Simulation summary

## the reaction SiI3CH3* → SiI2CH3* + I* on Si-terminated hexagonal MoSi2(10-11)
harmonic transition-state theory on r2SCAN+rVV10//rev-vdW-DF2 results
remark: the same calculation in rev-vdW-DF2 missed its lab check on barriers; the surface itself rearranges
log10 of the forward rate constant in s⁻¹ at 200 °C: 9.0
log10 of the forward rate constant in s⁻¹ at 300 °C: 9.6
log10 of the forward rate constant in s⁻¹ at 400 °C: 10.0
base-10 logarithm of the per-site reverse rate constant in s⁻¹ at 300 °C and unit coverages: -3.5
base-10 logarithm of the reactive sticking coefficient at 300 °C: -2.0